Calculated properties

- CH2N on the (110) surface of tungsten: rev-vdW-DF2 net Bader charge on the adsorbate -1.08 e, work function change on adsorption (one adsorbate per 1.14 nm²) -0.19 eV, highest harmonic wavenumber of the adsorbate 3053 cm-1
- HexSH adsorbed on Si(100)-(2×1), with one H on each dimer atom, associative (non-dissociative) adsorption at 0.85 nm⁻²: r2SCAN+rVV10 net Bader charge on the adsorbate -0.01 e, vacuum level shift on adsorption -0.43 eV
- SiH3(NiPr2) adsorbed on bare Mo(110), coverage 0.89 per nm², intact: r2SCAN+rVV10 (remark: at best metastable, as a reacted form is lower in r2SCAN+rVV10) net Bader charge on the adsorbate -0.72 e, work function change on adsorption -1.16 eV
- Rh(CH3C(O)CHC(CH2)O)(acac)2 adsorbed on Si-terminated MnP-type RhSi(011) (axes b < a < c), acac: acetylacetonate: rev-vdW-DF2 net Bader charge on the adsorbate -2.13 e, work function change on adsorption (one adsorbate per 1.58 nm²) -1.29 eV, highest harmonic wavenumber of the adsorbate 3102 cm-1
- AlMe2Cl adsorbed on amorphous Al2O3 with 7.2 F per nm², coverage 0.90 per nm², intact: r2SCAN+rVV10 (remark: one small patch, and a learned potential made the glass; the surface is metastable, as it has a lower form; a bond of the surface opens) net Bader charge on the adsorbate 0.07 e, vacuum level shift on adsorption -0.12 eV
- Mo/N-terminated β-Mo2N(001) with adsorbed MoO2(NH): rev-vdW-DF2 net Bader charge on the adsorbate -1.29 e, work function change on adsorption (one adsorbate per 1.08 nm²) 0.18 eV, highest harmonic wavenumber of the adsorbate 3414 cm-1
- CHCHCCH on the (10-11) surface of ruthenium: rev-vdW-DF2 net Bader charge on the adsorbate -0.91 e, work function change on adsorption (one adsorbate per 0.93 nm²) -0.49 eV, highest harmonic wavenumber of the adsorbate 2995 cm-1
- SiHN(C(CH3)(NCH(CH3)2))(CH(CH3)2) adsorbate on the Co/Si-terminated CoSi2(110) slab: rev-vdW-DF2 net Bader charge on the adsorbate -0.89 e, work function change on adsorption (one adsorbate per 1.62 nm²) -0.89 eV, highest harmonic wavenumber of the adsorbate 3032 cm-1
- Zr(NEtMe)4 adsorbed on bare cubic TaN(100), distorted, associative (non-dissociative) adsorption at 0.65 nm⁻²: r2SCAN+rVV10 (remark: the thin slab distorts; the surface is metastable, as it has a lower form) net Bader charge on the adsorbate -0.30 e, work function change on adsorption -0.91 eV
- CH2OH* on Al-terminated Al3Ti(110): rev-vdW-DF2 net Bader charge on the adsorbate -0.86 e, work function change on adsorption (one adsorbate per 1.4 nm²) -0.40 eV, highest harmonic wavenumber of the adsorbate 3588 cm-1
- GaEt3 adsorbed on Si0.5Ge0.5(100)-(2×1), with one Cl on each dimer atom, associative (non-dissociative) adsorption at 0.82 nm⁻²: r2SCAN+rVV10 (remark: one random arrangement of the alloy; at best metastable, as a reacted form is lower in r2SCAN+rVV10) net Bader charge on the adsorbate -0.01 e, vacuum level shift on adsorption 0.10 eV
- Ti(CH3NCH2)(N(CH3)2)3 adsorbed on Si-terminated C54-TiSi2(111): rev-vdW-DF2 net Bader charge on the adsorbate -1.19 e, work function change on adsorption (one adsorbate per 1.82 nm²) -1.03 eV, highest harmonic wavenumber of the adsorbate 3028 cm-1
- TiBr4 adsorbed on hydroxylated monoclinic ZrO2(-111) with 4.5 × 10¹⁴ bridging OH per cm², associative (non-dissociative) adsorption at 0.75 nm⁻²: r2SCAN+rVV10 (remark: a bond of the surface opens) net Bader charge on the adsorbate -0.25 e, vacuum level shift on adsorption 1.12 eV
- adsorbed CH2C on Sc–Si-terminated ScSi(010) (lattice constants ordered c < a < b): rev-vdW-DF2 net Bader charge on the adsorbate -2.03 e, work function change on adsorption (one adsorbate per 1.16 nm²) 0.20 eV, highest harmonic wavenumber of the adsorbate 2897 cm-1
- SiMe3(OMe) adsorbed on hydroxylated anatase TiO2(001), with 4.7 terminal OH per nm², coverage 0.78 per nm², intact: r2SCAN+rVV10 (remark: the real surface's reconstruction is left out) net Bader charge on the adsorbate 0.06 e, vacuum level shift on adsorption -0.50 eV
- trisilylamine adsorbed on TiN(111), with a full layer of NH in the places of the next N, associative (non-dissociative) adsorption at 1.08 nm⁻²: r2SCAN+rVV10 (remark: an idealized termination) net Bader charge on the adsorbate 0.00 e, work function change on adsorption 0.14 eV